The reaction C-H* + RuO4 → C-(RuO4·H)* at a full inhibitor layer of HCOOH (bound by HCOOH + OH* → CHO2* + H2O; 1.4 per nm²) on methylated a-SiO2 (SiOCH model) with 2.8 Si-CH3 and 1.4 OH per nm² (1.45 nm² surface unit cell, gas-phase pressure of 10 Pa) was studied in transition-state theory on optB88-vdW//r2SCAN+rVV10 (remark: not checked against measurements; one patch of a glass that a learned potential made; the slab may have a lower form; with estimated vibrations), where its log10 of the first-order rate constant for reaction of the adsorbed species, in s⁻¹, at 250 °C equals -0.3.
Within transition-state theory on optB88-vdW//r2SCAN+rVV10, the reaction O-[C5H13O2Si]* + MoO2Cl2 → O-MoOCl2(O[C5H13O2Si])* at a full inhibitor layer of trimethoxy(propyl)silane (bound by Si(nPr)(OMe)3 + H* → SiC5H13O2* + CH4O; 2.3 per nm²) on hydroxylated monoclinic ZrO2(-111), with 4.5 bridging OH per nm² (1.33 nm² cell, gas at 10 Pa) (remark: not checked against measurements; from a constrained structure, not a true saddle; the true top may be higher; with estimated vibrations) is found to have a log10 of the first-order rate constant for reaction of the adsorbed species, in s⁻¹, at 400 °C of 4.6.
The reaction [C5H7O2]* + Ti(NMe2)4 → NMe2* + [C5H7O2]Ti(NMe2)3 (Ti(NMe2)4 = tetrakis(dimethylamido)titanium) at a full inhibitor layer of acetylacetone (enol) (bound by Hacac + NH2* → C5H7O2* + NH3; 3.4 per nm²), less one molecule per cell, on amorphous Si3N4 with 4.3 NH2 and 4.3 NH per nm² (1.16 nm² cell, gas at 10 Pa) was studied in transition-state theory on ωB97M-V//r2SCAN+rVV10 (remark: not checked against measurements; from a constrained structure, not a true saddle; its edge-sharing tetrahedra may be unusually reactive; one patch of a glass that a learned potential made; the slab has a lower form; with estimated vibrations), where its log10 of the first-order rate constant for reaction of the adsorbed species, in s⁻¹, at 250 °C equals -24.2.
Within transition-state theory on HSE06-D3(BJ)//r2SCAN+rVV10, the reaction TiCl4 → TiCl3* + Cl* on a-Al2O3 slab with 7.2 surface OH per nm² (1.11 nm² surface unit cell, gas-phase pressure of 10 Pa) (remark: r2SCAN+rVV10 missed its lab check on sticking probabilities; an unconfirmed saddle; one patch of a glass that a learned potential made; other bonds change too; the saddle may be that of another motion; the slab has a lower form; with estimated vibrations) is found to have a log10 of the first-order rate constant for reaction of the adsorbed species, in s⁻¹, at 250 °C of 8.1.
The reaction O-H* + HfCp2Me2 → O-Hf(C5H5)Me2* + CpH (HfCp2Me2 = bis(cyclopentadienyl)dimethylhafnium) at a full inhibitor layer of butanethiol (bound by BuSH + OH* → C4H9S* + H2O; 3.3 per nm²), less one molecule per cell, on a-HfO2 slab with 6.7 surface OH per nm² (1.19 nm² surface unit cell, gas-phase pressure of 10 Pa) was studied in transition-state theory on optB88-vdW//r2SCAN+rVV10 (remark: not checked against measurements; one patch of a glass that a learned potential made; with estimated vibrations), where its log10 of the first-order rate constant for reaction of the adsorbed species, in s⁻¹, at 250 °C equals 0.4.
The reaction Mo(NtBu)2(NMe2)2 → Mo(NtBu)2(NMe2)* + NMe2* (Mo(NtBu)2(NMe2)2 = bis(tert-butylimido)bis(dimethylamido)molybdenum) at a full inhibitor layer of acetic acid (bound by AcOH → C2H3O* + O* + ½ H2; 3.9 per nm²) on bare molybdenum(110) (1.54 nm² surface unit cell, gas-phase pressure of 10 Pa) was studied in transition-state theory on optB88-vdW//r2SCAN+rVV10 (remark: not checked against measurements; from a constrained structure, not a true saddle; with estimated vibrations), where its log10 of the first-order rate constant for reaction of the adsorbed species, in s⁻¹, at 250 °C equals -10.0.
The reaction HfCp(NMe2)3 → Hf(C5H5)(NMe2)2* + NMe2* (HfCp(NMe2)3 = (cyclopentadienyl)tris(dimethylamido)hafnium) at a full inhibitor layer of pyrrole (bound by pyrrole → C4H4N* + ½ H2; 4.7 per nm²), less one molecule per cell, on bare tungsten(110) (1.48 nm² surface unit cell, gas-phase pressure of 10 Pa) was studied in transition-state theory on rev-vdW-DF2//r2SCAN+rVV10 (remark: not checked against measurements; from a constrained structure, not a true saddle; the inhibitors move aside, over an unknown barrier; with estimated vibrations), where its log10 of the first-order rate constant for reaction of the adsorbed species, in s⁻¹, at 250 °C equals -16.5.
Within transition-state theory on rev-vdW-DF2//r2SCAN+rVV10, the reaction BuPO3H2 → C4H10O3P* + H* (by C-H scission; BuPO3H2 = butylphosphonic acid) on bare Ru(0001) (1.01 nm² cell, gas at 10 Pa) (remark: this method missed its lab check on sticking probabilities; crowded by its periodic images; with estimated vibrations) is found to have a log10 of the first-order rate constant for reaction of the adsorbed species, in s⁻¹, at 250 °C of 7.3.
Within transition-state theory on optB88-vdW//r2SCAN+rVV10, the reaction [C5H7O2]* + Ru(tmm)(CO)3 → [C5H7O2]Ru(tmm)(CO)2* + CO (Ru(tmm)(CO)3 = tricarbonyl(trimethylenemethane)ruthenium) at a full inhibitor layer of acetylacetone (enol) (bound by Hacac → C5H7O2* + ½ H2; 2.7 per nm²) on bare Cu(111) (1.48 nm² cell, gas at 10 Pa) (remark: not checked against measurements; from a constrained structure, not a true saddle; with estimated vibrations) is found to have a log10 of the first-order rate constant for reaction of the adsorbed species, in s⁻¹, at 250 °C of -5.5.
Within transition-state theory on HSE06-D3(BJ)//r2SCAN+rVV10, the reaction O-H* + HfCp(OMe)3 → O-Hf(OMe)3* + CpH (HfCp(OMe)3 = (cyclopentadienyl)trimethoxohafnium) on a-MoO3 with 4.1 OH/nm² (Mo native oxide model) (1.46 nm² surface unit cell, gas-phase pressure of 10 Pa) (remark: r2SCAN+rVV10 missed its lab check on sticking probabilities; includes a rearrangement of the surface; one patch of a glass that a learned potential made; with estimated vibrations) is found to have a log10 of the first-order rate constant for reaction of the adsorbed species, in s⁻¹, at 250 °C of 4.1.